Simulation summary

Y-substituted wurtzite ZnO (cation-site fraction 8.33%) with compensating cation vacancies (cation-site fraction 4.17%) (unstressed single-domain crystal, disorder represented by a single Zn42Y4O48 quasirandom cell) was studied in HSE06 (remark: not checked against measurements; functionals disagree widely), where its piezoelectric modulus e33 equals 0.06 C/m².

An O atom (bonded to 3 In and 1 Zn; 3.75 Å from the defect) at an O vacancy (charge 0; the missing O was bonded to 1 In and 2 Zn; nearest metals In at 1.8 Å, Zn at 1.8 Å, Zn at 2.2 Å, Zn at 2.8 Å and In at 3.4 Å) in amorphous InGaZnO_x (In/Ga/Zn molar ratio 1/1/2) was studied in r2SCAN (remark: such values missed their lab check; a learned potential made the glass), where its ¹⁷O C_Q equals -2.19 MHz and its quadrupole asymmetry parameter η equals 0.89.

Within RPBE//rev-vdW-DF2, the surface reaction CH3C(C)C(CH)CH3(ads) + O(ads) → CH3C(C)C(C)CH3(ads) + OH(ads) on Ru(0001) is found to have a reaction barrier referenced to the separately adsorbed reactants of 1.49 eV.

the gas-phase dissociative ionization e⁻ + TeMe(NCO) → Te(NCO)⁺ + CH3 + 2 e⁻ was studied in CCSD(T)//ωB97X-D3(BJ) (remark: not checked against measurements), where its thermochemical onset at 0 K equals 10.97 eV.

Within LDA, a parallel bilayer of MoSe2 on WSe2 sliding from AbA BcB to AbA CaC stacking (sites lettered from the bottom, anions in capitals, strained to a common lattice) (remark: not checked against measurements) is found to have a peak interlayer shear stress (out of AbA BcB stacking) of 601 MPa.

the aqueous conversion of [Ga(C2H6O2)(H2O)4]³⁺ (octahedral, singlet, ligand bound by 2 alcohol OH, protonated at coordinated alcohol O ×2) to [Ga(C2H6O2)(H2O)5]³⁺ (octahedral, singlet, ligand bound by 1 alcohol OH, protonated at alcohol O and coordinated alcohol O) (balanced by liquid water; ligand, in any protonation state: ethylene glycol) was studied in PBE0-D3(BJ)/SMD//B3LYP-D4 with no outer waters (remark: not checked against measurements), where its ΔG⦵ at 25 °C equals -10.7 kJ mol⁻¹.

Within ωB97M-V//r2SCAN+rVV10, CrCp2 adsorbed on hydroxylated α-Al2O3(0001), with 15.3 bridging OH per nm² (adsorbed without dissociation, 0.73/nm²) (remark: not checked against measurements) is found to have a binding energy to the surface (negative if bound) of -0.85 eV.

zinc- and silicon-codoped wurtzite AlN, with 8.33% and 8.33% of cation sites occupied, respectively (film orientation (0001), +3% biaxial strain, single quasi-random Al40Zn4Si4N48 supercell, lowest unconstrained path located for switching 48 formula units) was studied in r2SCAN+rVV10 (remark: not checked against measurements), where its energy barrier to polarisation reversal, ΔE_b equals 78.2 meV per formula unit.

HfCl4 on GaN(10-10) with OH on all top Ga sites and H on all top N sites, one per site (adsorbed without dissociation, 1.01/nm²) was studied in ωB97M-V//r2SCAN+rVV10 (remark: not checked against measurements), where its binding energy to the surface (negative if bound) equals -2.72 eV.

Within PBEsol + Landauer transport, interstitial H at the Σ3 (112)[1-10] symmetric tilt grain boundary in fluorite CoSi2 (0.96 solutes per nm² of boundary) (remark: the same calculation in r2SCAN missed its lab check on pure metals' clean boundaries; may not be converged) is found to have an excess specific resistance relative to the clean boundary of -0.1 fΩ m², a RA of 1.51 fΩ m², a R̄ of 55.2 % and a Landauer conductance divided by cross-sectional area of 0.3661 ×10¹⁵ S/m².

Within rev-vdW-DF2, adsorbed layer of F atoms on Al-terminated RuAl(100) (slab cell with a surface area of 1.07 nm²) (remark: not checked against measurements; the surface itself rearranges; may be far too high, as forms that rebuild the surface were set aside) is found to have an average formation energy per adsorbate at a coverage of 20.5 nm⁻², relative to gas-phase F2 of -3.89 eV, an average formation energy per adsorbate at a coverage of 21.4 nm⁻², relative to gas-phase F2 of -3.81 eV and an average formation energy per adsorbate at a coverage of 22.3 nm⁻², relative to gas-phase F2 of -3.71 eV.

the reaction Ti(N(CH3)2)(NH2)(Cp)* + H* → Ti(NH2)(Cp)* + HN(CH3)2* on N/Ti-terminated TiN(100) was studied in r2SCAN+rVV10//rev-vdW-DF2 (remark: the same calculation in rev-vdW-DF2 missed its lab check; the saddle is only one stage's, and another may be higher; DFT didn't follow the whole path), where its reaction barrier referenced to the separately adsorbed reactants equals 1.53 eV.

A bromine dopant on an arsenic site in zinc-blende gallium arsenide (space group F-43m) was studied in r2SCAN with HSE06 band edges (remark: a further charge may be stable), where its highest stable charge state equals 2 e and its lowest thermodynamically stable charge state equals 0.00 e.

the gas-phase dissociative electron attachment e⁻ + SiCl2(OMe2) → SiCl(OMe2) + Cl⁻ was studied in B2GP-PLYP-D3(BJ)//ωB97X-D3(BJ) (remark: not checked against measurements), where its thermochemical onset at 0 K equals 0.87 eV.

Within ωB97M-V//ωB97X-D3(BJ), the ionizing collision of an electron with a free TaF5(NH3) molecule producing TaF4(NH3) + F⁺ + 2e (remark: not checked against measurements) is found to have a thermochemical onset at 0 K of 23.72 eV.

Within HSE06, F on O's site in amorphous In-Ga oxide (In:Ga = 2:1) (mean over 3 sites with 4 In around the replaced O) (remark: a learned potential made the glass; not checked against measurements; some of its traps are shallow in r2SCAN, and may ionise in a larger cell) is found to have an E_c − ε(−1/+1) of -1.30 eV.